Calculated properties

Calculations on rhombohedral zinc indium hafnium oxide (ZnIn$_{2}$HfO$_{6}$) (space group R-3, No. 148) with SevenNet-l3i5 (machine-learned potential) (remark: without LO-TO splitting) yield a top zone-centre optical mode of 661 cm-1.